{"formula": "hydroxylated (1̄11) face of monoclinic-phase ZrO₂ bearing 4.5 bridging OH groups per square nanometer", "case": "surface Zr atom (bonded to 6 O, and to O of the adsorbate; 1.6 Å below the adsorbate-free surface's top heavy atom) beside intact adsorbed CF3COOH, coverage = 0.75/nm2", "xc": "PBEsol ΔSCF on r2SCAN+rVV10 geometries", "remark": "its lab check passed, but had no case like this; its calibration, in a metal, may not carry over; at best metastable, as a reacted form is lower; a bond of the surface opens; less sure for a transition metal in a compound", "Zr 3d5/2 binding energy (referenced to the vacuum level of the adsorbate-free surface, calibrated to one measured line) [eV]": 185.99}